Compound, Space group, System, Method, Result
CuGeAl2Se5, P3m1, -, SCAN, density of states within about 0.2 eV of the Fermi level 0.374 states/eV per atom
TaS2 (tantalum disulfide), -, "freestanding sheet, +2% biaxial strain in its plane", PBEsol, "density of states within about 0.2 eV of the Fermi level 0.766 states/eV per atom; energy relative to the unstrained cell 12.12 meV/atom; mean in-plane stress, positive in tension 3.035 N/m"
CrB-type strontium monosilicide, -, -, LDA, density of states within about 0.2 eV of the Fermi level 0.394 states/eV per atom
Cs2PdAgF6, Fm-3m, -, PBE+rVV10L+U, density of states within about 0.2 eV of the Fermi level 0.414 states/eV per atom